First-principles data

- BaAuSeF in P4/nmm, on the lattice of BaAgSeF: r2SCAN calculated band gap E_g 0.74 eV
- NbAl2 intermetallic in P6_422, same cell size and shape as WAl2: rev-vdW-DF2 calculated band gap E_g 0.00 eV
- ZrS2O6 in P-3m1: SCAN+rVV10 calculated band gap E_g 4.08 eV
- Ni7Co intermetallic in R-3m: r2SCAN calculated band gap E_g 0.00 eV
- NiAs-type PdTe, +3.38% shear deformation between [0001] and [1-100]: HSE12 calculated band gap E_g 0.00 eV; vs measured: unstrained PdTe (NiAs type, P63/mmc): band gap 0 eV (a metal, no gap)
- strontium cobalt indium oxide Sr2CoIn2O6 in C2/m: PBEsol calculated band gap E_g 0.00 eV
- CrFe5Tl2 intermetallic in I4/mmm: PBEsol+DMFT calculated band gap E_g 0.00 eV
- strontium zinc silicide Sr3Zn4Si2 in C2/m, (001)-plane biaxial strain: +1.5%: PBEsol calculated band gap E_g 0.00 eV
- C4H2N2O4 in P2_1/c, at 6 gigapascals: HSEsol calculated band gap E_g 3.48 eV
- ZrWMn4 intermetallic in F-43m: HSE06 calculated band gap E_g 0.00 eV
- Ta2Co5NiAl4 intermetallic in I4/mmm: r²SCAN+rVV10 calculated band gap E_g 0.00 eV
- indium gallium antimonide In2GaSb3 in C2/c: HSE12s calculated band gap E_g 0.00 eV